First-principles data

| formula | space group | system | method | remark | result |
|---|---|---|---|---|---|
| Ruddlesden–Popper Ba$_3$Zr$_2$O$_7$ | - | - | rigid-ion Morse (force field) | - | bulk modulus K 131 GPa |
| Ba$_3$AlAs$_3$ | Cmce, orthorhombic | biaxially strained by +4.5% in the (001) plane, cell otherwise fixed | GGA-PBEsol | doubtful | ΔE vs. the undeformed cell 33.68 meV/atom |
| Cd5ZnP2BiAs | Amm2 | - | GGA-PBEsol | - | density of states N(E) averaged over approximately E$_F$ ± 0.2 eV 0.102 states/eV per atom |
| ruthenium metal | Fm-3m, cubic | - | PBE+SOC | - | density of states N(E) averaged over approximately E$_F$ ± 0.2 eV 1.056 states/eV per atom; average electron speed at the Fermi level 6.860 10⁵ m/s |
| Ga$_5$BN$_6$ | R3, rhombohedral | - | GFN1-xTB (tight binding) | - | frequency of the lowest Γ-point optical mode (negative values denote imaginary frequencies) 111.5 1/cm |
| ordered MoSe$_{0.75}$Te$_{1.25}$ | Pm, monoclinic | - | r2SCAN+D3(BJ) | - | E$_f$ -0.39 eV atom⁻¹ |
| Ba2LuAg3O6 | P4/mmm | - | r²SCAN | - | calculated electronic band gap 0.00 eV |
| tantalum dioxyfluoride | P4/mmm, tetragonal | uniaxial [001] strain of -3.6%, laterally clamped | GGA-PBE | - | ΔE vs. the undeformed cell 24.33 meV/atom; uniaxial tensile stress (negative in compression) -14.40 GPa |
| GeSi$_2$O$_6$ | C222, orthorhombic | -1.5% isotropic strain within the (001) plane | SevenNet-0 (machine-learned potential) | - | ΔE vs. the undeformed cell 2.466 meV/atom; average in-plane normal stress (+ tensile, − compressive) -1.754 GPa |
| GST124 | I-4m2, tetragonal | - | rVV10 | - | mean atomic volume 33.3 Å³ per atom |
| ordered W$_{0.5}$Mo$_{0.5}$S$_{1.5}$Te$_{0.5}$ | P3m1, trigonal | +0.8% isotropic strain within the (0001) plane | r²SCAN | - | calculated smallest direct gap 1.316 eV |
| TaMo$_3$S$_8$ | Pmm2, orthorhombic | ε_[001] = -2.4%, uniaxial | PBE+D3(BJ) | - | mean atomic volume 17.3 Å³ per atom |